Computed values

## ZrWSe₂Te₂ in P6̄m2, hexagonal
DFT-HSE06 results
remark: doubtful: it includes the strain energy of another functional's geometry
formation enthalpy: -0.56 eV/atom

## HfCuAg in I4mm
DFT-PBEsol results
formation enthalpy: -0.06 eV/atom

## Na2CdPbS2Se2 in Fmm2
PET-OMAD-S (machine-learned potential) results
formation enthalpy: -0.58 eV/atom

## magnesium lanthanum oxide (MgLa₂O₄) in Imma, orthorhombic
BEEF-vdW results
formation enthalpy: -3.17 eV/atom

## Hf₄CN in Cmmm, orthorhombic
MS1 results
formation enthalpy: -0.94 eV/atom

## sodium calcium phosphide (NaCaP) in P6̄2m, hexagonal
DFT-PBEsol results
formation enthalpy: -0.80 eV/atom

## titanium telluride (TiTe₂) in Pbcn, orthorhombic
MACE-MPA-0 (machine-learned potential) results
formation enthalpy: -0.61 eV/atom
expt.: TiTe2 (P-3m1): formation enthalpy -50.9 kcal/mol

## CsC2N2Br in R-3m
DFT-HSE06 results
formation enthalpy: 0.08 eV/atom

## yttrium bismuth oxide (YBiO₃) in R3c, rhombohedral
SCAN+rVV10 results
formation enthalpy: -2.58 eV/atom

## Cu₂Sn₂AsBiSb₂ in C2, monoclinic
optPBE-vdW results
formation enthalpy: 0.07 eV/atom

## PbHg₂ZnTe₃S in Pmm2, orthorhombic
DFT-r2SCAN results
formation enthalpy: -0.31 eV/atom

## ZrSiC2 in R3m
SCAN+rVV10 results
formation enthalpy: -0.07 eV/atom

## Sn₂GeSi₅ in Cmm2, orthorhombic
MS0 results
formation enthalpy: 0.15 eV/atom

## HfNbCN in P4/mmm, tetragonal
BEEF-vdW results
formation enthalpy: -1.11 eV/atom

## Zn₂CdAl₃Bi₃Te₃ in Cm, monoclinic
PET-MAD-S 1.6+D3(BJ) (machine-learned potential) results
formation enthalpy: -0.26 eV/atom

## BaAgIBr₂ in C2/m, monoclinic
PET-OMat-S (machine-learned potential) results
formation enthalpy: -1.47 eV/atom

## tin lead silicide (Sn₂Pb₃Si₃) in Amm2, orthorhombic
DFT-PBEsol results
formation enthalpy: 0.34 eV/atom

## Ru5IrNi3 in P31m
DFT (LDA) results
remark: doubtful: it includes the strain energy of another functional's geometry
formation enthalpy: 0.14 eV/atom

## Nb-Mo-Pd compound NbMo₃Pd₈ in C2/m, monoclinic
mBEEF results
formation enthalpy: -0.22 eV/atom

## Cd₅HgS₅Se in P3m1, trigonal
vdW-DF3-opt1 results
remark: doubtful: it includes the strain energy of another functional's geometry
formation enthalpy: -0.59 eV/atom

## ZnLuNO in Pmma, orthorhombic
DFT-r2SCAN results
formation enthalpy: -1.85 eV/atom

## MgAg2SnS4 in P-42m
DFT-r2SCAN results
formation enthalpy: -0.66 eV/atom

## SrAs2Se2S2 in P1
r2SCAN+D3(BJ)-ATM results
remark: doubtful: it includes the strain energy of another functional's geometry
formation enthalpy: -0.79 eV/atom

## Ta₂WGeSi₅ in C2, monoclinic
DFT (LDA) results
remark: doubtful: it includes the strain energy of another functional's geometry
formation enthalpy: -0.43 eV/atom